Computed values

| formula | case | functional | remark | bond dissociation energy at 0 K [eV] |
|---|---|---|---|---|
| the gas-phase dissociation Mo(dmae) → Mo + dmae | dmae: 2-dimethylaminoethoxo | B2GP-PLYP-D3(BJ)//ωB97X-D3(BJ) | not checked against measurements | 3.54 |
| gas-phase dissociation RhCp(CO)(NCMe) → RhCp(NCMe) + CO | NCMe: acetonitrile | PBE0-D3(BJ)//ωB97X-D3(BJ) | not checked against measurements | 2.27 |
| gas-phase dissociation Si2Me6 → SiMe3 + SiMe3 | - | CCSD(T)//ωB97X-D3(BJ) | not checked against measurements | 3.44 |
| the gas-phase dissociation ScCl2(SH) → ScCl(SH) + Cl | - | ωB97M-V//ωB97X-D3(BJ) | not checked against measurements | 5.12 |
| the gas-phase dissociation Ru(CO)3(OH2) → Ru(CO)2(OH2) + CO | - | r²SCAN-D4//ωB97X-D3(BJ) | not checked against measurements | 1.82 |
| gas-phase dissociation ZnEt(NHMe) → Zn(NHMe) + C2H5 | - | r²SCAN-D4//ωB97X-D3(BJ) | not checked against measurements | 2.72 |
| gas-phase dissociation SnF4(NMe3) → SnF3(NMe3) + F | - | B2GP-PLYP-D3(BJ)//ωB97X-D3(BJ) | not checked against measurements | 4.78 |
| gas-phase dissociation furan → C4H3O (SMILES [c]1ccoc1) + H | - | B2GP-PLYP-D3(BJ)//ωB97X-D3(BJ) | not checked against measurements | 5.09 |
| gas-phase dissociation SiMe3(iBu) → SiMe3 + iBu | - | PBE0-D3(BJ)//ωB97X-D3(BJ) | not checked against measurements | 3.61 |
| gas-phase dissociation ZrCl3(NHtBu) → ZrCl3 + NHtBu | - | B2GP-PLYP-D3(BJ)//ωB97X-D3(BJ) | not checked against measurements | 4.30 |
| gas-phase dissociation Sn(OH)(OiPr) → Sn(OH) + OiPr | - | ωB97M-V//ωB97X-D3(BJ) | not checked against measurements | 3.56 |
| dissociation of MoCl2Br3 into MoClBr3 and Cl in the gas phase | - | ωB97M-V//ωB97X-D3(BJ) | not checked against measurements | 1.66 |